Calculated properties

r2SCAN+rVV10 run on TlBr3 (C2/m) finished: mean electron effective mass = 0.62 electron masses
r2SCAN+rVV10 run on Ga₂TeSeS (Cc) finished: mean electron effective mass = 0.17 electron masses
r2SCAN+rVV10 run on InBa₂AsS₅ (Cmc2₁) finished: mean electron effective mass = 0.84 electron masses
DFT-r2SCAN run on ZnK₂Ge₂O₆ (C222₁) finished: mean electron effective mass = 0.43 electron masses
r2SCAN+U run on NiHg₂Rb₃F₉ (P3̄m1) finished: mean electron effective mass = 0.46 electron masses
r2SCAN+rVV10 run on Tb₂SrSe₄ (Pnma) finished: mean electron effective mass = 0.50 electron masses
DFT-r2SCAN run on BeAgPO₄ (I4̄) finished: mean electron effective mass = 0.54 electron masses
r2SCAN+rVV10 run on Pa₂LiCs₂Se₆ (C2/m) finished: mean electron effective mass = 7.30 electron masses